With LC-ωPBE-D3(BJ)/SMD//B3LYP-D4, we obtain for the formation of Si(OH)3(OP(O)(OH)2) and BH2(NH2) from Si(OH)3(NHBH2) and H3PO4 in water (purely implicit solvation in pure water, undissociated molecules at 1 M) (remark: checked against only a few measurements) a Gibbs energy of reaction at 25 °C of -50.1 kJ/mol.
Calculations on the aqueous reaction HCl + Ti(OH)3(NH2) → NH3 + TiCl(OH)3 (undissociated molecules at 1 mol/L in pure water, no explicit solvent) with r2SCAN-D4/SMD//B3LYP-D4 (remark: checked against only a few measurements) yield a Gibbs energy of reaction at 25 °C of -55.4 kJ/mol.
With DLPNO-CCSD(T)/CBS//B3LYP-D4 plus ωB97M-V/SMD solvation, we obtain for the aqueous reaction Cl2 + SiH(SiH3)3 → SiH3Cl + SiHCl(SiH3)2 (undissociated molecules at 1 mol/L in pure water, no explicit solvent) (remark: checked against only a few measurements) a Gibbs energy of reaction at 25 °C of -345.4 kJ/mol.
With LC-ωPBE-D3(BJ)/SMD//B3LYP-D4, we obtain for the aqueous reaction B(NH2)2(NHB(OH)2) + H3PO4 → B(NH2)3 + P(O)(OH)2(OB(OH)2) (purely implicit solvation in pure water, undissociated molecules at 1 M) (remark: checked against only a few measurements) a Gibbs energy of reaction at 25 °C of -18.9 kJ/mol.
With LC-ωPBE-D3(BJ)/SMD//B3LYP-D4, we obtain for the reaction of CH3C(O)OOH with SiH2(GeH3)2 in water to give CH3COOH and SiH(OH)(GeH3)2 (purely implicit solvation in pure water, undissociated molecules at 1 M) (remark: checked against only a few measurements) a Gibbs energy of reaction at 25 °C of -406.4 kJ/mol.
With ωB97M-V/SMD//B3LYP-D4, we obtain for the aqueous reaction H2O2 + Ge(OH)2(OGeH3)2 → Ge(OH)2(OOH)(OGeH3) + GeH3(OH) (undissociated molecules at 1 mol/L in pure water, no explicit solvent) (remark: checked against only a few measurements) a Gibbs energy of reaction at 25 °C of 15.4 kJ/mol and an electronic energy of reaction of 21.4 kJ/mol.
With r2SCAN-D4/SMD//B3LYP-D4, we obtain for the aqueous reaction H2O2 + H14OSi9 (SMILES O[Si]12[SiH2][SiH]3[SiH2][SiH]([SiH2][SiH]1[SiH2]3)[SiH2]2) → H2O + H14O2Si9 (SMILES O[Si]12O[SiH]3[SiH2][SiH]([SiH2][SiH]([SiH2]3)[SiH2]1)[SiH2]2) (purely implicit solvation in pure water, undissociated molecules at 1 M) (remark: checked against only a few measurements) a Gibbs energy of reaction at 25 °C of -496.3 kJ/mol.
With PBE0-D3(BJ)/SMD//B3LYP-D4, we obtain for the aqueous reaction H2O2 + GeH(OH)3 → H2O + Ge(OH)4 (undissociated molecules at 1 mol/L in pure water, no explicit solvent) (remark: checked against only a few measurements) a Gibbs energy of reaction at 25 °C of -368.6 kJ/mol.
Calculations on the aqueous reaction H2O + Si(OH)3(NHSi(OH)3) → Si(OH)3(NH2) + Si(OH)4 (undissociated molecules at 1 mol/L in pure water, no explicit solvent) with DLPNO-CCSD(T)/CBS//B3LYP-D4 plus ωB97M-V/SMD solvation (remark: checked against only a few measurements) yield a Gibbs energy of reaction at 25 °C of -40.2 kJ/mol.
Calculations on the reaction NH3 + Si(OH)3(N(SiH3)2) → Si(OH)3(NH2) + SiH3(NHSiH3) in aqueous solution (purely implicit solvation in pure water, undissociated molecules at 1 M) with LC-ωPBE-D3(BJ)/SMD//B3LYP-D4 (remark: checked against only a few measurements) yield a Gibbs energy of reaction at 25 °C of 6.9 kJ/mol.
With LC-ωPBE-D3(BJ)/SMD//B3LYP-D4, we obtain for the aqueous reaction H2O2 + Ti(OH)3(OHf(OH)3) → Hf(OH)3(OOH) + Ti(OH)4 (undissociated molecules at 1 mol/L in pure water, no explicit solvent) (remark: checked against only a few measurements) a Gibbs energy of reaction at 25 °C of 16.6 kJ/mol.
Calculations on the aqueous reaction SiF(OSiH3)3 + NH3 → SiF(NH2)(OSiH3)2 + SiH3(OH) (undissociated molecules at 1 mol/L in pure water, no explicit solvent) with PBE0-D3(BJ)/SMD//B3LYP-D4 (remark: checked against only a few measurements) yield a Gibbs energy of reaction at 25 °C of 41.8 kJ/mol.
With DLPNO-CCSD(T)/CBS//B3LYP-D4 plus ωB97M-V/SMD solvation, we obtain for the reaction of HF with SiF3(SnH3) in water to give SiF4 and SnH4 (purely implicit solvation in pure water, undissociated molecules at 1 M) (remark: checked against only a few measurements; the continuum hydrates HF too weakly) a Gibbs energy of reaction at 25 °C of -111.3 kJ/mol.
With PBE0-D3(BJ)/SMD//B3LYP-D4, we obtain for the aqueous reaction H3PO4 + H6N2O2Si2 (SMILES O[Si]1(O)N[SiH2]N1) → Si(OH)2(NHSiH2NH2)(OP(O)(OH)2) (purely implicit solvation in pure water, undissociated molecules at 1 M) (remark: checked against only a few measurements) a Gibbs energy of reaction at 25 °C of -123.4 kJ/mol.
With LC-ωPBE-D3(BJ)/SMD//B3LYP-D4, we obtain for the reaction of HCl with GeH3(OH) in water to give H2O and GeH3Cl (purely implicit solvation in pure water, undissociated molecules at 1 M) (remark: checked against only a few measurements) a Gibbs energy of reaction at 25 °C of -48.2 kJ/mol.
With LC-ωPBE-D3(BJ)/SMD//B3LYP-D4, we obtain for the aqueous reaction H2O2 + H14OSi9 (SMILES O[Si]12[SiH2][SiH]3[SiH2][SiH]([SiH2][SiH]1[SiH2]3)[SiH2]2) → H2O + H14O2Si9 (SMILES O[Si]12O[SiH2][SiH]3[SiH2][SiH]([SiH2][SiH]1[SiH2]3)[SiH2]2) (undissociated molecules at 1 mol/L in pure water, no explicit solvent) (remark: checked against only a few measurements) a Gibbs energy of reaction at 25 °C of -498.8 kJ/mol.